Computed values

When the reaction MoO2Cl2 → MoO2Cl* + Cl* at a full inhibitor layer of acetic acid (bound by AcOH → C2H3O2* + ½ H2; 7.4 per nm²), less one molecule per cell, on bare W(110) (1.48 nm² cell) is calculated with r2SCAN+rVV10 (remark: an unconfirmed saddle; the inhibitors move aside, over an unknown barrier), the Bader charge of the reacting W atom at the transition state is 0.31 e, the Bader charge of the reacting Mo atom at the transition state is 2.06 e and the Bader charge of the reacting Cl atom at the transition state is -0.59 e.